* Ge2InSbTe5 (P3m1), +1.6% uniaxial strain along [1-100], other dimensions held: r2SCAN+rVV10 calculated band gap 0.0 eV
* PdCoGe₂ (Pmn2₁, #31), uniaxially strained by +3% along [100]: GGA-PBEsol lattice constant a 3.504 Å, lattice constant b 5.416 Å, lattice constant c 6.043 Å, density 8.995 g/cm³, mean distance to the nearest neighbour 2.386 Å, shortest distance from Pd to its first shell of neighbours 2.377 Å
* Rh₃TaLi₄O₈ (R3̄m, #166): vdW-DF2 energy of formation -1.9 eV/atom
* InScY₂N₄ (P2/m, #10): r²SCAN calculated band gap 1.2 eV
* AlCo (P2₁3, #198), under biaxial strain of +4.5% in the (111) plane: GGA-PBE density of states within about 0.2 eV of the Fermi level 0.932 states/eV per atom
* Ti₂TaZrSi₄ (Pmm2, #25), pressure: 6 GPa: revTPSS volume 15 Å³/atom
* WSeTe (P6̄m2, #187), under biaxial strain of -0.5% in the (0001) plane: rev-vdW-DF2 (remark: without LO-TO splitting) top optical phonon 289 cm-1
* FeSi-type OsSi (P213): PET-OMat-S (machine-learned potential) (remark: without LO-TO splitting) top optical phonon 469 cm-1
* Rb₄Si₂GeCS₂ (Cm, #8), uniaxially strained by +0.8% along [100]: PBE+D3 (remark: doubtful) hole mass (harmonic mean over directions) 1.880 m_e
* hcp Ru (P63/mmc), +3.38% shear strain between [0001] and [1-100]: GFN1-xTB (tight binding) lowest optical phonon at the zone centre (negative if imaginary) 150.5 cm⁻¹
* MoAs (I4₁md, #109), lattice fixed to that of NbAs: LAK density of states within about 0.2 eV of the Fermi level 0.643 states/eV per atom, mean Fermi velocity 3.784 10⁵ m/s
* Mo₂S₃Se, 2D sheet, uniaxial strain εxx = +0.75%, x ∥ shortest lattice vector: PET-OMat-S (machine-learned potential) energy relative to the unstrained cell 0.563 meV/atom, uniaxial stress, positive in tension 0.801 N/m
* Pd₄GeSn (P6̄m2, #187): MACE-MPA-0 (machine-learned potential) (remark: without LO-TO splitting) top optical phonon 210 cm-1
* CdPbSSe (P6̄m2, #187): GGA-PBE (remark: doubtful: it includes the strain energy of another functional's geometry) energy of formation -0.4 eV/atom
* Al₂CuNi (P4/mmm, #123), uniaxially strained by +2% along [001]: GGA-PBE volume 13 Å³/atom
* MoWS₃Se (P3m1, #156), uniaxially strained by -2.4% along [0001]: PBE+D3(BJ) lattice constant a 3.186 Å, lattice constant c 23.95 Å, density 7.180 g/cm³, mean distance to the nearest neighbour 2.423 Å, shortest distance from W to its first shell of neighbours 2.404 Å, longest distance from W to its first shell of neighbours 2.524 Å
* TiW2NbO8 (Pmmm), +2% uniaxial strain along [010]: MACE-MPA-0 (machine-learned potential) (remark: doubtful: it relaxed to a cell whose proportions differ from the given one's by over 8%) energy relative to the unstrained cell 3.771 meV/atom, uniaxial stress, positive in tension 5.062 GPa
* AlCoRu (Cmcm, #63), under biaxial strain of +2% in the (001) plane: SevenNet-0 (machine-learned potential) energy relative to the unstrained cell 8.358 meV/atom, mean in-plane stress, positive in tension 4.997 GPa
* Ge₂BiSb₃Te₈ (Cm, #8), uniaxially strained by +1.5% along [010]: GGA-PBEsol volume 30 Å³/atom
* MoHfN₂ (P6̄m2, #187), under biaxial strain of -2% in the (0001) plane: GGA-PBE strain normal to the (0001) plane 1.915 %
* TiZrN₂ (Pmmn, #59): RPBE (remark: doubtful: it includes the strain energy of another functional's geometry) energy of formation -1.5 eV/atom
* TiMg₂GeO₆ (R3, #146): LAK hole mass (harmonic mean over directions) 1.645 m_e
* PtIrSi₂ (P2₁/m, #11), +1.5% biaxial strain parallel to (010), zero out-of-plane strain: PET-MAD-S 1.6 (machine-learned potential) energy relative to the unstrained cell 8.861 meV/atom, mean in-plane stress, positive in tension 6.286 GPa
* Al₂AsSb (P3m1, #156), uniaxially strained by -1% along [11̄00]: DFT-LDA volume 25 Å³/atom